{"formula": "distorted cubic TaN(100), bare", "case": "reaction C2H3O2* → CH3* + CO2 at a full inhibitor layer of acetic acid (bound by AcOH → C2H3O2* + ½ H2; 5.2 per nm²), 1.54 nm² cell", "xc": "optB88-vdW//r2SCAN+rVV10", "remark": "r2SCAN+rVV10 missed its lab check on layers' densities and losses; a higher saddle may lie on the way; the ideal slab's distortion is peculiar to this cell", "ΔE‡ [eV]": 2.71}
{"formula": "amorphous Si3N4 with 4.3 NH2 and 4.3 NH per nm², carrying the product of N-H* + Ru(dmpd)2 → N-Ru(dmpd)* + Hdmpd", "case": "reaction Ru(dmpd)* + H2 → RuH* + Hdmpd, 1.16 nm² cell", "xc": "HSE06-D3(BJ)//r2SCAN+rVV10", "remark": "not checked against measurements; a spin crossing wasn't calculated; its edge-sharing tetrahedra may be unusually reactive; one patch of a glass that a learned potential made; the precursor's own reaction is doubtful; the saddle covers only part of the step; the slab has a lower form", "surface reaction barrier starting from the adsorbed state [eV]": 0.84, "ΔE_TS (vs. separated reactants) [eV]": 0.63}
{"formula": "amorphous MoO3 with 4.1 OH per nm² (a model of molybdenum's native oxide), carrying the product of Ru(PhEt)(Et-chd) → Ru(PhEt)* + Et-chd", "case": "reaction Ru(PhEt)* + H2 → Ru(H2)* + PhEt, 1.46 nm² cell", "xc": "rev-vdW-DF2//r2SCAN+rVV10", "remark": "not checked against measurements; a lower path may exist; a structure isn't fully relaxed; from a constrained structure, not a true saddle; includes a rearrangement of the surface; its electronic state is in doubt; one patch of a glass that a learned potential made; the precursor's own reaction is doubtful", "surface reaction barrier starting from the adsorbed state [eV]": 0.69}
{"formula": "W (110), bare", "case": "reaction Mo(NMe2)4 → C8H23MoN4* + H* (by C-H scission; Mo(NMe2)4 = tetrakis(dimethylamido)molybdenum) at a full inhibitor layer of aniline (bound by aniline → C6H6N* + ½ H2; 2.7 per nm²), less one molecule per cell,, 1.48 nm² cell", "xc": "r2SCAN+rVV10", "remark": "not checked against measurements; an unconfirmed saddle; its electronic state is in doubt", "surface reaction barrier starting from the adsorbed state [eV]": 0.58}
{"formula": "bare (100) face of TiN", "case": "reaction Ru(cymene)(chd) → Ru(cymene)* + chd* (Ru(cymene)(chd) = (1,3-cyclohexadiene)(p-cymene)ruthenium) at a full inhibitor layer of acetylacetone (enol) (bound by Hacac → C5H7O2* + ½ H2; 3.4 per nm²), 1.78 nm² cell", "xc": "optB88-vdW//r2SCAN+rVV10", "remark": "not checked against measurements; a surface atom is drawn up, over an unknown barrier; from a constrained structure, not a true saddle; its electronic state is in doubt", "surface reaction barrier starting from the adsorbed state [eV]": 6.98}
{"formula": "Pt (111), bare", "case": "reaction MoCl5 → MoCl4* + Cl* at a full inhibitor layer of butanethiol (bound by BuSH → C4H9S* + ½ H2; 5.4 per nm²), 1.67 nm² cell", "xc": "rev-vdW-DF2//r2SCAN+rVV10", "remark": "not checked against measurements; an unconfirmed saddle; includes a rearrangement of the surface; the adsorbed precursor is ionized, so this holds only at about one per cell; the inhibitors move aside, over an unknown barrier", "surface reaction barrier starting from the adsorbed state [eV]": 2.52}
{"formula": "α-cristobalite SiO2(101) with 4.9 OCH3 per nm²", "case": "reaction OMe* + MoCl5 → Cl* + MoCl4(OMe), 1.63 nm² cell", "xc": "rev-vdW-DF2//r2SCAN+rVV10", "remark": "r2SCAN+rVV10 missed its lab check on barriers; an approximate top, which may be no true saddle", "surface reaction barrier starting from the adsorbed state [eV]": 1.19, "ΔE_TS (vs. separated reactants) [eV]": 0.58}
{"formula": "amorphous WO3 with 4.1 OH per nm² (a model of tungsten's native oxide), carrying the product of Mo(C6H6)2 → Mo(C6H6)* + C6H6", "case": "reaction Mo(C6H6)* + H2 → MoH(C6H6)* + H* (with that H on an atom that held the fragment), 1.46 nm² cell", "xc": "HSE06-D3(BJ)//r2SCAN+rVV10", "remark": "not checked against measurements; a higher saddle may lie on the way; a lower path may exist; a spin crossing wasn't calculated; its electronic state is in doubt; one patch of a glass that a learned potential made; the precursor's own reaction is doubtful", "surface reaction barrier starting from the adsorbed state [eV]": 1.11, "ΔE_TS (vs. separated reactants) [eV]": 0.99}
{"formula": "bare NiSi(010), in the setting Pnma, whose b is the shortest axis", "case": "reaction Hf(NMe2)4 → Hf(NMe2)3* + NMe2* (with further changes of bonds; Hf(NMe2)4 = tetrakis(dimethylamido)hafnium), 1.13 nm² cell", "xc": "r2SCAN+rVV10", "remark": "this method missed its lab check on barriers; a lower path may exist; crowded by its periodic images; other bonds change too; the slab has a lower form", "surface reaction barrier starting from the adsorbed state [eV]": 1.02, "ΔE_TS (vs. separated reactants) [eV]": -2.64}
{"formula": "a-HfO2 (6.7 OH/nm²)", "case": "reaction Si2H6 → SiH2(SiH3)* + H*, 1.19 nm² cell", "xc": "HSE06-D3(BJ)//r2SCAN+rVV10", "remark": "r2SCAN+rVV10 missed its lab check on barriers; a lower path may exist; one patch of a glass that a learned potential made; other bonds change too; the saddle may be that of another motion", "surface reaction barrier starting from the adsorbed state [eV]": 0.88, "ΔE_TS (vs. separated reactants) [eV]": 0.09}
{"formula": "H/Si0.5Ge0.5(100)-(2×1) (two H per dimer, one on each atom)", "case": "reaction Si-H* + B2H6 → Si-B2H5* + H2, 1.22 nm² cell", "xc": "rev-vdW-DF2//r2SCAN+rVV10", "remark": "r2SCAN+rVV10 missed its lab check on barriers; an approximate top, which may be no true saddle; one random arrangement of the alloy", "surface reaction barrier starting from the adsorbed state [eV]": 1.62, "ΔE_TS (vs. separated reactants) [eV]": 1.41}
{"formula": "bare (100) face of TiC", "case": "reaction C4H9S* → C4H9* + S* at a full inhibitor layer of butanethiol (bound by BuSH → C4H9S* + H*; 2.5 per nm²), 1.21 nm² cell", "xc": "r2SCAN+rVV10", "remark": "this method missed its lab check on layers' densities and losses", "ΔE‡ [eV]": 0.72}
{"formula": "bare Ru(10-10)", "case": "reaction MoF6 → MoF5* + F*, 0.92 nm² cell", "xc": "RPBE//r2SCAN+rVV10", "remark": "r2SCAN+rVV10 missed its lab check on barriers; its electronic state is in doubt; r2SCAN+rVV10's magnetism here may be an artefact", "surface reaction barrier starting from the adsorbed state [eV]": 0.02, "ΔE_TS (vs. separated reactants) [eV]": -1.12}
{"formula": "a-Al2O3 (7.2 OH/nm²)", "case": "reaction O-H* + MoO2(acac)2 → O-MoO2(acac)* + Hacac (MoO2(acac)2 = bis(acetylacetonato)dioxomolybdenum) at a full inhibitor layer of aniline (bound by aniline + OH* → C6H6N* + H2O; 4.5 per nm²), 1.11 nm² cell", "xc": "rev-vdW-DF2//r2SCAN+rVV10", "remark": "not checked against measurements; a surface atom is drawn up, over an unknown barrier; crowded by its periodic images; from a constrained structure, not a true saddle; one patch of a glass that a learned potential made; the slab has a lower form", "surface reaction barrier starting from the adsorbed state [eV]": 5.47}
{"formula": "w-CoO(0001) with a bridging OH density of 5.7 × 10¹⁴ cm⁻² (Co native oxide model)", "case": "reaction O-H* + Mo(cht)(CO)3 → O-Mo(CO)3(cht·H)* (Mo(cht)(CO)3 = tricarbonyl(cycloheptatriene)molybdenum), 1.40 nm² cell", "xc": "rev-vdW-DF2//r2SCAN+rVV10", "remark": "r2SCAN+rVV10 missed its lab check on barriers; includes a rearrangement of the surface; the adsorbed molecule has a nearly broken bond; this method nearly closes the oxide's gap", "surface reaction barrier starting from the adsorbed state [eV]": 1.22}
{"formula": "p(2×2) asymmetric-dimer structure of clean Ge(100)", "case": "reaction PH2(tBu) → PH2* + tBu* (PH2(tBu) = (tert-butyl)phosphine), 1.28 nm² cell", "xc": "HSE06-D3(BJ)//r2SCAN+rVV10", "remark": "r2SCAN+rVV10 missed its lab check on barriers; a higher saddle may lie on the way; a lower path may exist; a structure isn't fully relaxed; an approximate top, which may be no true saddle", "surface reaction barrier starting from the adsorbed state [eV]": 2.18, "ΔE_TS (vs. separated reactants) [eV]": 0.48}
{"formula": "Si(100) (2×1) reconstructed surface with every dimer atom capped by one H", "case": "reaction Si-H* + NiCp2 → Si-Ni(C5H5)* + CpH (NiCp2 = bis(cyclopentadienyl)nickel), 1.18 nm² cell", "xc": "r2SCAN+rVV10", "remark": "this method missed its lab check on barriers; a spin crossing wasn't calculated; its electronic state is in doubt", "surface reaction barrier starting from the adsorbed state [eV]": 0.78, "ΔE_TS (vs. separated reactants) [eV]": 0.29}
{"formula": "Cu (111), bare", "case": "reaction C3H7O* → C3H6O + H* at a full inhibitor layer of isopropanol (bound by iPrOH → C3H7O* + ½ H2; 3.4 per nm²), 1.48 nm² cell", "xc": "optB88-vdW//r2SCAN+rVV10", "remark": "r2SCAN+rVV10 missed its lab check on layers' densities and losses", "ΔE‡ [eV]": 1.17, "reaction energy to the adsorbed products [eV]": 0.51, "ΔE_rxn to the separated products [eV]": 1.04, "desorption energy of the gaseous by-product [eV]": 0.53}
{"formula": "bare Si-Co-Si-terminated CoSi2(111) surface", "case": "reaction [C6H6N]* + MoCl5 → Cl* + [C6H6N]MoCl4 at a full inhibitor layer of aniline (bound by aniline → C6H6N* + H*; 3.6 per nm²), 1.10 nm² cell", "xc": "optB88-vdW//r2SCAN+rVV10", "remark": "not checked against measurements; an unconfirmed saddle; the adsorbed precursor is ionized, so this holds only at about one per cell", "surface reaction barrier starting from the adsorbed state [eV]": 1.80}
{"formula": "Co(0001) precovered with one monolayer of H in threefold fcc hollows", "case": "reaction MoCl5 → MoCl4* + Cl*, 0.84 nm² cell", "xc": "r2SCAN+rVV10", "remark": "this method missed its lab check on barriers; a structure isn't fully relaxed; the adsorbed molecule has a nearly broken bond; the saddle may be that of another motion", "surface reaction barrier starting from the adsorbed state [eV]": 0.73}
{"formula": "surface product of (t-BuN)2Mo(NMe2)2 + O-H* → O-Mo(N-t-Bu)2(NMe2)* + NHMe2 on a-TiO2 with 4.1 OH sites per square nanometer", "case": "reaction Mo(NtBu)2(NMe2)* + H2 → MoH(NtBu)(NHtBu)(NMe2)* (with further changes of bonds), 1.46 nm² cell", "xc": "HSE06-D3(BJ)//r2SCAN+rVV10", "remark": "not checked against measurements; one patch of a glass that a learned potential made; other bonds change too; the precursor's own reaction is doubtful", "surface reaction barrier starting from the adsorbed state [eV]": 0.47, "ΔE_TS (vs. separated reactants) [eV]": 0.31, "reaction energy to the adsorbed products relative to the separated reactants (annealed surface) [eV]": -1.17}
{"formula": "amorphous Ta2O5 with 4.7 OH per nm², carrying the product of O-H* + Mo(NMe2)4 → O-Mo(NMe2)3* + HNMe2 (with further changes of bonds)", "case": "reaction Mo(NMe2)2(NMe2·H)* + H2 → MoH(NMe2)(NMe2·H)* + HNMe2, 1.27 nm² cell", "xc": "ωB97M-V//r2SCAN+rVV10", "remark": "not checked against measurements; one patch of a glass that a learned potential made; the precursor's own reaction is doubtful; the slab has a lower form", "surface reaction barrier starting from the adsorbed state [eV]": 1.19, "ΔE_TS (vs. separated reactants) [eV]": 1.03, "reaction energy from the separated reactants to the adsorbed products [eV]": -0.20, "ΔE, separated reactants → separated products [eV]": 0.63, "desorption energy of the gaseous by-product [eV]": 0.83}